Calculated properties

Task: estimate the r2SCAN meta-GGA result for BaSrCdF6 [Imm2].
Answer: volume 16.2 Å^3/atom